With r2SCAN+rVV10, we obtain for a shorted capacitor of tetragonal (P4mm) PbTiO3 (001) between RuO2-ended SrRuO3(001) electrodes (17 cation planes thick, ending in PbO, cubic perovskite SrRuO3 strained to fit the film, abrupt single-domain model, with Sr in place of all the outermost cations at its top interface, polarized away from the top interface, planes counted from the interface that the polarization points away from) (remark: not checked against measurements) an out-of-plane polar cation–anion displacement in cation layer 13 of 0.23 Å, an out-of-plane polar cation–anion displacement in cation layer 14 of 0.20 Å, an out-of-plane polar cation–anion displacement in cation layer 15 of 0.23 Å, an out-of-plane polar cation–anion displacement in cation layer 16 of 0.19 Å and an out-of-plane polar cation–anion displacement in cation layer 17 of 0.24 Å.
Calculations on a shorted capacitor of tetragonal (P4mm) KNbO3 (001) between RuO2-ended SrRuO3(001) electrodes (17 cation planes thick, ending in KO, cubic perovskite SrRuO3 strained to fit the film, abrupt single-domain model, planes counted from the interface that the polarization points away from) with r2SCAN+rVV10 (remark: not checked against measurements) yield an out-of-plane polar cation–anion displacement in cation layer 13 of 0.06 Å, an out-of-plane polar cation–anion displacement in cation layer 14 of 0.11 Å, an out-of-plane polar cation–anion displacement in cation layer 15 of 0.07 Å, an out-of-plane polar cation–anion displacement in cation layer 16 of 0.10 Å and an out-of-plane polar cation–anion displacement in cation layer 17 of 0.10 Å.
Calculations on a tetragonal P4mm PbTiO3(001) ferroelectric capacitor with Pt(001) electrodes under short-circuit boundary conditions (17 cation planes thick, ending in PbO, at -3% biaxial strain, fcc Pt strained to fit the film, abrupt single-domain model, planes counted from the interface that the polarization points away from) with r2SCAN+rVV10 (remark: not checked against measurements) yield an out-of-plane polar cation–anion displacement in cation layer 13 of 0.67 Å, an out-of-plane polar cation–anion displacement in cation layer 14 of 0.48 Å, an out-of-plane polar cation–anion displacement in cation layer 15 of 0.68 Å, an out-of-plane polar cation–anion displacement in cation layer 16 of 0.49 Å and an out-of-plane polar cation–anion displacement in cation layer 17 of 0.67 Å.
With r2SCAN+rVV10, we obtain for a P4mm PbZr0.5Ti0.5O3(001) ferroelectric capacitor with IrO2-terminated SrIrO3(001) top and bottom electrodes in short circuit (17 cation planes thick, ending in PbO, ordered alloy, cubic perovskite SrIrO3 strained to fit the film, abrupt single-domain model, planes counted from the interface that the polarization points away from) (remark: not checked against measurements) an out-of-plane polar cation–anion displacement in cation layer 13 of 0.43 Å, an out-of-plane polar cation–anion displacement in cation layer 14 of 0.32 Å, an out-of-plane polar cation–anion displacement in cation layer 15 of 0.41 Å, an out-of-plane polar cation–anion displacement in cation layer 16 of 0.33 Å and an out-of-plane polar cation–anion displacement in cation layer 17 of 0.34 Å.
With r2SCAN+rVV10, we obtain for a tetragonal P4mm KNbO3(001) ferroelectric capacitor with Al(001) electrodes under short-circuit boundary conditions (16 cation planes thick, ending in NbO2 below and KO above, fcc Al strained to fit the film, abrupt single-domain model, polarized toward the top interface, planes counted from the interface that the polarization points away from) (remark: not checked against measurements; an electrode reconstructed) an out-of-plane polar cation–anion displacement in cation layer 13 of 0.02 Å, an out-of-plane polar cation–anion displacement in cation layer 14 of -0.02 Å, an out-of-plane polar cation–anion displacement in cation layer 15 of -0.02 Å and an out-of-plane polar cation–anion displacement in cation layer 16 of -0.29 Å.
With r2SCAN+rVV10, we obtain for a short-circuited capacitor of tetragonal P4mm KNbO3(001) with Ir-terminated IrAl(001) electrodes (single-domain NbO2-terminated slab, 17 cation layers thick, CsCl-type IrAl constrained to the slab's in-plane lattice, abrupt contacts, polarization directed away from the contact where layer numbering starts) (remark: not checked against measurements; the electrode is strained by up to 6.1%) an out-of-plane polar cation–anion displacement in cation layer 13 of 0.11 Å, an out-of-plane polar cation–anion displacement in cation layer 14 of 0.05 Å, an out-of-plane polar cation–anion displacement in cation layer 15 of 0.07 Å, an out-of-plane polar cation–anion displacement in cation layer 16 of 0.00 Å and an out-of-plane polar cation–anion displacement in cation layer 17 of 0.11 Å.
With r2SCAN+rVV10, we obtain for a short-circuited capacitor of tetragonal P4mm BaTiO3(001) with Ir-terminated IrAl(001) electrodes (16 cation planes thick, ending in TiO2 below and BaO above, CsCl-type IrAl strained to fit the film, abrupt single-domain model, polarized away from the top interface, planes counted from the interface that the polarization points away from) (remark: not checked against measurements; the electrode is strained by up to 6.2%) an out-of-plane polar cation–anion displacement in cation layer 13 of 0.10 Å, an out-of-plane polar cation–anion displacement in cation layer 14 of 0.11 Å, an out-of-plane polar cation–anion displacement in cation layer 15 of 0.07 Å and an out-of-plane polar cation–anion displacement in cation layer 16 of 0.14 Å.
With r2SCAN+rVV10, we obtain for a shorted capacitor of tetragonal (P4mm) KNbO3 (001) between SrO-ended SrNbO3(001) electrodes (17 cation planes thick, ending in NbO2, cubic perovskite SrNbO3 strained to fit the film, abrupt single-domain model, planes counted from the interface that the polarization points away from) (remark: not checked against measurements) an out-of-plane polar cation–anion displacement in cation layer 13 of -0.10 Å, an out-of-plane polar cation–anion displacement in cation layer 14 of -0.09 Å, an out-of-plane polar cation–anion displacement in cation layer 15 of -0.17 Å, an out-of-plane polar cation–anion displacement in cation layer 16 of -0.20 Å and an out-of-plane polar cation–anion displacement in cation layer 17 of -0.25 Å.
Calculations on a tetragonal P4mm BaTiO3(001) ferroelectric capacitor with Pt(001) electrodes under short-circuit boundary conditions (17 cation planes thick, ending in TiO2, at -1% biaxial strain, fcc Pt strained to fit the film, abrupt single-domain model, planes counted from the interface that the polarization points away from) with r2SCAN+rVV10 (remark: not checked against measurements) yield an out-of-plane polar cation–anion displacement in cation layer 13 of 0.14 Å, an out-of-plane polar cation–anion displacement in cation layer 14 of 0.11 Å, an out-of-plane polar cation–anion displacement in cation layer 15 of 0.13 Å, an out-of-plane polar cation–anion displacement in cation layer 16 of 0.09 Å and an out-of-plane polar cation–anion displacement in cation layer 17 of 0.15 Å.
With r2SCAN+rVV10, we obtain for a P4mm KNbO3(001) ferroelectric capacitor with IrO2-terminated SrIrO3(001) top and bottom electrodes in short circuit (17 cation planes thick, ending in KO, cubic perovskite SrIrO3 strained to fit the film, abrupt single-domain model, planes counted from the interface that the polarization points away from) (remark: not checked against measurements) an out-of-plane polar cation–anion displacement in cation layer 13 of 0.04 Å, an out-of-plane polar cation–anion displacement in cation layer 14 of 0.08 Å, an out-of-plane polar cation–anion displacement in cation layer 15 of 0.05 Å, an out-of-plane polar cation–anion displacement in cation layer 16 of 0.07 Å and an out-of-plane polar cation–anion displacement in cation layer 17 of 0.12 Å.
Calculations on a P4mm PbTiO3(001) ferroelectric capacitor with SrO-terminated SrNbO3(001) top and bottom electrodes in short circuit (17 cation planes thick, ending in TiO2, cubic perovskite SrNbO3 strained to fit the film, abrupt single-domain model, planes counted from the interface that the polarization points away from) with r2SCAN+rVV10 (remark: not checked against measurements) yield an out-of-plane polar cation–anion displacement in cation layer 13 of 0.19 Å, an out-of-plane polar cation–anion displacement in cation layer 14 of 0.20 Å, an out-of-plane polar cation–anion displacement in cation layer 15 of 0.09 Å, an out-of-plane polar cation–anion displacement in cation layer 16 of 0.04 Å and an out-of-plane polar cation–anion displacement in cation layer 17 of -0.04 Å.